[HSE06 hybrid DFT] KBiW2O8 (C2/c): theoretical VBM–CBM gap = 3.9 eV
[r²SCAN+rVV10] AgIn2AsSe2 (#119): theoretical VBM–CBM gap = 0.1 eV
[HSE06 hybrid DFT] ordered ZnTe0.25Se0.75 (#121): theoretical VBM–CBM gap = 2.2 eV
[an optimally tuned hybrid] Sc2TiO5 (#36): theoretical VBM–CBM gap = 5.6 eV
[r²SCAN+rVV10] Sc2Se2S (#12): theoretical VBM–CBM gap = 0.9 eV
[HSE06 hybrid DFT] AlSi6P (#160): theoretical VBM–CBM gap = 0.5 eV
[r2SCAN meta-GGA] Ta3W2 (#139): theoretical VBM–CBM gap = 0.0 eV
[HSE06 hybrid DFT] NaScS2 (#166): theoretical VBM–CBM gap = 2.7 eV